Q: What does DFT (r2SCAN) give for the (101) surface of Ag2CdI4 in I-42m (11.3 Å film)?
A: The electron affinity is 3.66 eV.

Task: estimate the BLYP result for Lu substituting for Y in CrB-type YSi in Cmcm (1 in 16).
Answer: density of states within about 0.4 eV of the Fermi level 0.568 states/eV per atom

Task: estimate the r2SCAN+SOC result for the (010) face of ZrMo<sub>3</sub>C<sub>2</sub>N<sub>2</sub> in C2/m, #12 (thickness t = 7.4 Å) (remark: doubtful: it includes the strain energy of another functional's geometry).
Answer: surface energy 2.66 J/m²

Q: What does DFT (r2SCAN) give for Fe5B2 in Cmmm?
A: The formation energy is -0.19 eV per atom.

Q: What does DFT (PBEsol) give for a neutral H vacancy in Cs2NaScH6 in Fm-3m (40-atom cell)?
A: The theoretical widest gap near the Fermi level is 2.325 eV and the theoretical gap between filled and empty levels is 0.000 eV.

Q: What does OFR2 give for HfSeTe in C2/m, #12?
A: The theoretical band gap is 0.00 eV.

Q: What does SevenNet-0 (machine-learned potential) give for Cu4Zn2Si2S6TeSe in Pm?
A: The volume is 19.8 Å³ per atom.

Q: What does DFT (r2SCAN) give for Co<sub>5</sub>Ni<sub>4</sub> in I4/mmm, #139?
A: The density of states within about 0.4 eV of the Fermi level is 0.937 states/eV per atom, the spin polarisation near the Fermi level is -71.83 % and the largest spin moment on one atom is 1.968 μB.

Q: What does hybrid DFT (HSE06) give for ordered BaIn<sub>2.5</sub>Al<sub>1.5</sub> in C222, #21?
A: The density of states within about 0.4 eV of the Fermi level is 0.229 states/eV per atom.

Q: What does optB86b-vdW give for Bi substituting for S (site 1 of 3) in BeLa3AlS7 in P63 (1 in 28) (remark: doubtful: it includes the strain energy of another functional's geometry)?
A: The substitution energy is 4.69 eV.

Q: What does DFT (PBEsol) give for Pd<sub>Ni</sub> (6-fold site) in YbNi<sub>4</sub>B in P6/mmm, #191 (1 in every 24 substituted) (remark: doubtful: the cells may be in different spin or electronic states, so their differences needn't come from the stated change)?
A: The density of states within about 0.4 eV of the Fermi level is 2.861 states/eV per atom and the net spin moment of the cell is 0.405 μB.

Q: What does DFT (r2SCAN) give for V<sub>U</sub><sup>×</sup> in UAs in Fm-3m, #225 (32 atoms/cell)?
A: The density of states within about 0.4 eV of the Fermi level is 1.293 states/eV per atom, the spin polarisation near the Fermi level is 70.09 % and the largest spin moment on one atom is 2.293 μB.

Task: estimate the PET-OMat-S (machine-learned potential) result for erbium substituting for indium (site 2 of 2) in Al4AsIn2N5 in No. 156 (1 out of 8).
Answer: substitution energy -3.00 eV

Q: What does MACE-MPA-0 (machine-learned potential) give for Y<sub>3</sub>Rh<sub>2</sub>Ag in P4/mmm, #123?
A: The elastic constant C44 is 30.25 GPa, the Poisson's ratio (Hill average) is 0.331, the longitudinal speed of sound in a polycrystal is 4.062 km/s, the transverse speed of sound in a polycrystal is 2.042 km/s and the elastic Debye temperature is 244.2 K.

Q: What does DFT (PBEsol) give for Ti<sub>4</sub>SiC<sub>2</sub>S in P-6m2, #187?
A: The theoretical band gap is 0.00 eV.

Q: What does hybrid DFT (HSE06) give for Sb<sub>P</sub> in Rh<sub>4</sub>SiP in R-3m, #166 (1 in every 4 substituted)?
A: The substitution energy is 2.07 eV.

Q: What does mBEEF give for a (101) film of VPd3Cu2 (about 13 Å thick ({301} on the underlying tetragonal axes), with Au for the outermost Cu)?
A: The density of states within about 0.2 eV of the Fermi level is 0.699 states/eV per atom.

Task: estimate the RPA@r2SCAN result for ordered Na<sub>0.75</sub>Li<sub>0.25</sub>BC in P-6m2, #187.
Answer: formation energy -0.19 eV per atom

Task: estimate the DFT (r2SCAN) result for Pb<sub>5</sub>CdSe<sub>6</sub> in C2/m, #12.
Answer: volume 28.4 Å³ per atom

Q: What does DFT (PBEsol) give for Ba2SnBi2 in Immm (remark: without LO-TO splitting)?
A: The highest zone-center phonon is 111 cm⁻¹.

Q: What does DFT-LDA give for the (001) face of CdSe in P4<sub>2</sub>/mnm, #136 (thickness t = 8.6 Å) (remark: doubtful: it includes the strain energy of another functional's geometry)?
A: The surface energy is 0.46 J/m².

Q: What does DFT (r2SCAN) give for CaZnPH in P6<sub>3</sub>mc, #186?
A: The lattice constant a is 4.000 Å and the lattice constant c is 9.584 Å.

Q: What does DFT (r2SCAN) give for Ta4NbC5 in I4/m?
A: The volume is 11.1 Å³ per atom.

Q: What does SevenNet-l3i5 (machine-learned potential) give for Hf6GaBi2 in P-62m (remark: doubtful: it relaxed to a cell whose proportions differ from the given one's by over 8%)?
A: The volume is 22.4 Å³ per atom.

Q: What does BEEF-vdW give for Ge<sub>5</sub>C<sub>3</sub> in I-42m, #121?
A: The formation energy is 0.54 eV per atom.

Q: What does WC give for the (110) face of TiRuRhAl in F-43m, #216 (thickness t = 8.5 Å)?
A: The theoretical band gap is 0.00 eV.

Task: estimate the r2SCAN+SOC result for Zn substituting for Al in Ta2WAl in P4/mmm (1 in 8).
Answer: density of states within about 0.4 eV of the Fermi level 0.512 states/eV per atom

Q: What does DFT (PBEsol) give for the (010) face of SrGaP in Pnma, #62 (thickness t = 9.1 Å)?
A: The surface energy is 0.86 J/m².

Q: What does DFT-LDA give for a neutral Mg-on-Zn antisite (site 1 of 2) in MgCdZnO3 in P2/m (24-atom cell)?
A: The theoretical widest gap near the Fermi level is 0.580 eV and the theoretical gap between filled and empty levels is 0.580 eV.

Q: What does DFT (r2SCAN) give for TiTa<sub>4</sub>Mo<sub>5</sub> in P4/mmm, #123?
A: The formation energy is -0.16 eV per atom.

Task: estimate the DFT (r2SCAN) result for Se<sub>I</sub> in a sheet of RhClI<sub>2</sub> (1 in every 16 substituted).
Answer: ionization energy 6.02 eV

Task: estimate the rev-vdW-DF2 result for ordered Hf<sub>0.5</sub>Ti<sub>0.5</sub>TaSe<sub>4</sub> in P-1, #2.
Answer: volume 22.4 Å³ per atom